Computed values

Formula  Symmetry  Case  Method  Remark  Result
ZrSiO4  I41/amd  interstitial Mn  DD-RSH-CAM  a lower state may be missing; this method missed its lab check  most positive thermodynamically stable charge state 4 e
clean C54-TiSi2(001)  -  surface Ti atom (bonded to H and 8 Si, and to C of the adsorbate; level with the adsorbate-free surface's top heavy atom; one of 2 alike) beside intact adsorbed Ta(NMe2)5, areal coverage of 0.64 per square nanometer  r2SCAN+rVV10  the thin slab distorts; the surface is metastable, as it has a lower form; at best metastable, as a reacted form is lower  r(Ti-H) 2.20 angstrom; shortest Ti–Si bond length 2.54 angstrom; longest Ti–Si bond length 2.90 angstrom; Ti–C bond length to the adsorbate 2.72 angstrom
the reaction TaNBr4* → TaBr4* + N* on N-terminated ε-TaN(10-11)  -  -  harmonic transition-state theory on optB88-vdW//rev-vdW-DF2  the same calculation in rev-vdW-DF2 missed its lab check on barriers; a lower path, on which other bonds change too, may exist  lg(k_fwd/s⁻¹) at 200 °C -12.8; lg(k_fwd/s⁻¹) at 300 °C -8.3; lg(k_fwd/s⁻¹) at 400 °C -5.2; log10(k_rev/s⁻¹) at 300 °C, per site at unit coverages -5.5
pristine GaAs(110)  -  band of the Ga-Cl stretch of Cl bonded to Ga (one mode per cell) at the reacting site after the step MoO2Cl2 → MoO2Cl* + Cl*, 1.4 nm² surface cell  r2SCAN+rVV10  the product may have lower forms  wave number (harmonic) 371 cm⁻¹
In2O3 (amorphous)  -  O atom (bonded to 4 In; 2.93 Å from the defect) at two interstitial H from a split H2 (charge 0; as one H on metal and a hydroxyl; the metals nearest to either H are In at 1.9 Å, In at 2.1 Å, In at 2.6 Å, In at 2.6 Å and In at 3.1 Å)  r²SCAN  such values missed their lab check; a learned potential made the glass; includes a lasting rearrangement of the glass  ¹⁷O quadrupole coupling constant (C_Q) 2.92 MHz; EFG asymmetry parameter η 0.50
Ag on Mo's site in amorphous Mo2C  -  mean over sites  RPBE on r2SCAN geometries  not checked against measurements; a learned potential made the glass  energy of substitution with Ag and Mo chemical potentials taken from the bulk elements 1.94 eV
a-GaZnO (Ga:Zn = 1:5)  -  Zn atom (bonded to 5 O at 1.99 to 2.23 Å), melt-quench model no. 6, without defects  HSE06 on r2SCAN geometries  such values missed their lab check; a learned potential made the glass  ⁶⁷Zn quadrupolar coupling constant C_Q -11.8 MHz
splitting of SiClN(CH3)2* into N(CH3)2* and SiCl* on the (010) face of NiSi terminated by nickel and silicon (b the shortest axis, c the longest)  -  -  harmonic transition-state theory on rev-vdW-DF2  this method missed its lab check on barriers  lg(k_fwd/s⁻¹) at 200 °C 10.3; lg(k_fwd/s⁻¹) at 300 °C 10.9; lg(k_fwd/s⁻¹) at 400 °C 11.2; log10(k_rev/s⁻¹) at 300 °C, per site at unit coverages 11.4
H interstitial near the SiO2–Si(110) interface  -  1.3 Å inside a-SiO2 from interface 1, Si coordination number 2 (q = +1) and 1 (q = -1)  TASK  one site in one model; its rebonding leaves an atom further out short of a bond; its depth differs with its charge; the same calculation in HSE06 missed its lab check  effective electron correlation energy, U_eff, of the defect in charge state 0 -0.15 eV
V_O + F near the interface of a-Al2O3 on a-SiO2  -  2.1 Å from interface 1 on the amorphous Al2O3 side  r²SCAN  one site in one model; an unsure charge correction; a lower structure may be missing; not checked against measurements  binding energy relative to interstitial F 5.1 Å into amorphous Al2O3, bound positive, Fermi level at the amorphous Al2O3 valence band edge 1.46 eV; E_B, positive when bound, relative to interstitial F 5.1 Å deep in amorphous Al2O3, E_F at the centre of the amorphous Al2O3 gap 1.46 eV
diamond(100)-(2×1), with one H on each dimer atom, after replacing 11.9 H per nm² by Br  -  removal of one surface atom as CBr2(g), 1.01 nm² cell  HSE06//r2SCAN+rVV10  not checked against measurements; a rebuilt layer, which a real surface needn't reach; an upper bound  removal energy of the most easily removed site found, with surface species providing any ligands 5.53 eV
a-GaZnO (Ga:Zn = 1:1)  -  O atom (bonded to 1 Ga and 2 Zn; 3.56 Å from the defect) (the higher in coupling of 2 such) at an O vacancy holding one H (charge +1; as H on metal; the missing O was bonded to 2 Ga and 1 Zn; nearest metals Ga at 1.8 Å, Zn at 2.0 Å, Ga at 2.8 Å, Ga at 3.5 Å and Ga at 3.6 Å)  HSE06 on r2SCAN geometries  such values missed their lab check; a learned potential made the glass  ¹⁷O quadrupole coupling constant (C_Q) 5.14 MHz
alpha-quartz SiO2  P3221  Ga on Si's site next to interstitial Na, charge +1, spin 1/2, about C1 symmetry, nucleus: Si with 4 O at 1.60 to 1.62 Å, 3.68 Å from the atom with the most spin  HSE06  HSE06, which gave the structure, may spread the hole too far; the isotropic part lacks core polarization  isotropic HFCC of ²⁹Si 3.47 MHz; b(²⁹Si) (A∥ = a + 2b) -0.25 MHz
aqueous [Y(C6H5O2)(H2O)6]²⁺ ion  -  dodecahedral, singlet, ligand bound by 1 phenolic O and 1 phenolic OH, protonated at coordinated phenolic O; ligand, in any protonation state: catecholate  ωB97M-V/SMD//B3LYP-D4 with no outer waters  -  Y–O (ligand phenolic) Wiberg bond order 0.54; Wiberg bond order from Y to the ligand's phenolic OH 0.27; Y–O_w Wiberg bond index (min) 0.29; greatest Y–O_w Wiberg index among the water ligands 0.31
hydroxyl-terminated α-Al2O3(0001) (15.3 μ-OH/nm²)  -  band of the O-H stretch of hydrogen-bonded OH bonded to two Al and Ru (the higher in wavenumber of 2 such; one mode per cell) at the reacting site after the step O-H* + RuCp2 → O-Ru(C5H5)* + CpH, 1.4 nm² surface cell  PBEsol  not checked against measurements; the product may have lower forms  infrared intensity I_⊥ (per cell, field perpendicular to the surface plane) 9.5 km/mol
clean (110) surface of copper  -  C atom (in C6H5CoO; bonded to O and Co, and to 2 Cu of the surface) of the adsorbed product of the step CoCp(CO)2 → Co(C5H5)(CO)* + CO*, areal coverage of 0.93 per square nanometer  r2SCAN+rVV10  the product may have lower forms  r(C-O) 1.18 angstrom; r(C-Co) 1.76 angstrom; d_min(C_ads–Cu_surf) 2.08 angstrom; length of the longest bond from carbon to surface copper 2.09 angstrom; height z (z = 0 at the top heavy atom of the adsorbate-free surface) 1.7 angstrom
reaction Fe(CO)3(PF3)⁺(g) → Fe(CO)3⁺(g) + PF3(g)  -  -  ωB97M-V//ωB97X-D3(BJ)  not checked against measurements; far from the other functionals; a ground state's spin is unsure  energy of dissociation at 0 K 0.80 eV
antiferrodistortive STO  -  Cu substituting for Ti (Cu_Ti), total magnetic moment 2 μB for q = -1 and 1 μB for q = -2  DD-r2SCAN  depends on the cell's size; may include a distortion of the host itself; such values missed their lab check  emission FWHM at 0 K for electron capture in charge state -1 0.53 eV; emission FWHM at 0 K for hole capture in charge state -2 0.51 eV
a-InZnO (In:Zn = 1:5)  -  O atom (neighbours Zn at 1.97 Å (which has 3 O), Zn at 1.97 Å (4 O), In at 2.21 Å (6 O), Zn at 2.23 Å (5 O); 3.24 Å from the defect) at an O vacancy with one H 2.1 Å away (charge 0; as H on metal; the missing O was bonded to 4 Zn; the metals nearest to the vacant site are Zn at 1.9 Å, Zn at 2.0 Å, Zn at 2.1 Å, Zn at 2.4 Å and Zn at 2.7 Å)  LAK on r2SCAN geometries  a learned potential made the glass; it may ionize in a larger cell; this form is never the stable one in HSE06  integrated s spin density within the atom's PAW sphere 0.004 electrons; p-orbital spin population in the atom's PAW sphere 0.033 electrons
amorphous 1:4:1 indium-gallium-zinc oxide  -  Ga atom (bonded to 5 O; 3.31 Å from the defect) at interstitial H (charge -1; as a hydroxyl; nearest metals Zn at 2.7 Å, In at 2.7 Å, In at 3.1 Å, Zn at 3.2 Å and Ga at 3.3 Å)  r²SCAN  not checked against measurements; a learned potential made the glass; metals trap two of the electrons, and in HSE06 such forms are almost never as stable as charge +1; without the cell's charged background, about 0.2 eV higher per unit of positive charge; with the core hole its sign may differ  initial-state contribution to the Ga 1s binding energy shift from the average over Ga atoms in the defect-free film -0.49 eV; change in the atom's initial-state Ga 1s binding energy on introducing the defect 0.20 eV
clean CoSi2(111) with the surface stacking sequence Si/Co/Si  -  Ti atom (bonded to 4 O, and to Co of the surface) of intact adsorbed Ti(OMe)4, areal coverage of 0.91 per square nanometer  r2SCAN+rVV10  -  shortest Ti–O bond length 1.83 angstrom; longest Ti–O bond length 1.96 angstrom; Ti–Co bond length to the surface 2.48 angstrom; height z (z = 0 at the top heavy atom of the adsorbate-free surface) 1.8 angstrom
H at an interstitial site in amorphous In-Ga-Zn oxide (In:Ga:Zn = 5:1:3 at. ratio)  -  averaged over sites  r2SCAN + transition-state theory  a learned potential made the glass; not checked against measurements; leaves out hops that are too fast for the theory, which lowers the mean  log10 proton hopping rate [s⁻¹], lowest-E_a jump to a neighboring O, charge +1, 400 °C 8.1
the reaction Pt(Cp)* + O* → Pt(cyclo[CCHCHCHCH])* + OH* on Pt(111)  -  -  harmonic transition-state theory on rev-vdW-DF2  this method missed its lab check on barriers  base-10 logarithm of the per-site forward rate constant in s⁻¹ at 200 °C and unit coverages 1.2; base-10 logarithm of the per-site forward rate constant in s⁻¹ at 300 °C and unit coverages 3.0; base-10 logarithm of the per-site forward rate constant in s⁻¹ at 400 °C and unit coverages 4.3
4H-silicon carbide  -  Sc–F complex (Sc_Si–F_i), polytype 4H, total charge Q = -2, local symmetry Cs  RPBE at r2SCAN's lattice  -  average F–Si bond length over 2 bonds to the defect F 1.916 angstrom
MoOCl3 adsorbed on Mo(110) precovered with 10.7 H per nm²  -  1.12 nm² cell  r2SCAN+rVV10//rev-vdW-DF2  the same calculation in rev-vdW-DF2 missed its lab check on clean surfaces; it may split as it lands  chemisorption or physisorption energy (negative if bound) -4.73 eV
MoCl5 on the GaN(0001) surface with 3/4 ML OH and 1/4 ML H2O on the top Ga atoms  -  coverage 0.95 per nm², reacted: split into MoOCl4 (with O from the surface, unbound) and Cl (on Ga), 1 Mo-Cl bond opened  rev-vdW-DF2//r2SCAN+rVV10  not checked against measurements; the slab has an unscreened polarization field; the surface is metastable, as it has a lower form; other products may be lower  ΔE_ads, reactive, from the gas phase (exothermic < 0) -2.08 eV
Si–Si bond rupture in aqueous medium with HF2⁻ as the etching species (silicon represented by the cluster SiH(SiH3)2–SiH3)  -  1 extra explicit H2O, etchant concentration 1 mol/L, stepwise via adduct  r2SCAN-D4/SMD//B3LYP-D4  this method missed its lab check; the change with temperature is unreliable; rough, as its top isn't a saddle; with so few waters the barrier may be far off  log10(k_Eyring/s⁻¹) per bond at 80 °C with 1 mol/L etchant -6.4
germanium  -  N–vacancy complex (N_Ge–V_Ge), at the measured lattice, charge 0, spin 1/2, about Cs symmetry, nucleus: Ge with 4 Ge at 2.45 to 2.47 Å, 2.47 Å from the atom with the most spin, mean of 2 alike  PBEsol on HSE06 geometries  probably depends on the cell's size; sensitive to the k-mesh; rough, as it's sensitive to the k-mesh; the isotropic part lacks core polarization  a_iso(⁷³Ge) -8.29 MHz; ⁷³Ge axial hyperfine parameter b (defined by A∥ = a + 2b) -1.83 MHz
GaAlAs2 in the P-4m2 structure with 6.25% substitution of Ga by C (6.8×10²⁰ cm⁻³)  -  atomically ordered alloy, neutral dopants on a regular lattice, r2SCAN cell of the dopant-free crystal  r²SCAN  not checked against measurements  mean stress-free linear lattice strain -0.444 %; c-axis strain ε_c for an unconstrained cell -0.484 %; linear strain transverse to c on releasing the cell constraint -0.425 %; relative change in lattice parameter per unit dopant concentration -6.50 Å3; calculated bandgap shift caused solely by the dopants' lattice strain 0.044 eV
reaction Ru(CH2CHCHCH2)(PhEt)* → Ru(CH2CHCHCH2)* + PhEt* on Ru(0001) precovered with 7.5 CO per nm²  -  1.59 nm² cell, PhEt: ethylbenzene  harmonic transition-state theory on rev-vdW-DF2  this method missed its lab check on clean surfaces' barriers; may be too fast, as any rise to the separated fragments isn't counted  log10 of the reactive uptake coefficient at 300 °C, excluding site blocking by the layer 0.0
zero-bias MIM junction of FE Hf0.5Zr0.5O2(001) (Pca2_1) with W(110) on both sides  -  8 cation planes thick, ordered alloy, bcc W strained to fit the film, abrupt single-domain model, polarization counted from cubic fluorite, with Sr in place of all the outermost cations and 1 O removed for each outermost cation at its top interface  LDA on r2SCAN+rVV10 geometries  not checked against measurements; such voltages were far off in lab checks, mostly with the wrong sign  V_bi at D = 0 (top electron barrier minus bottom) -0.19 V
unsupported (111) thin film of fluorite-structured CeO2 (Fm-3m) with 5 cation layers  -  pristine surfaces, ε_biaxial = -2%  r2SCAN+rVV10  not checked against measurements  mean cation q_Bader (cation layer 1 from the surface, two-face average) 2.37 e; mean cation q_Bader (cation layer 2 from the surface, two-face average) 2.38 e; mean cation q_Bader (cation layer 3 from the surface, two-face average) 2.38 e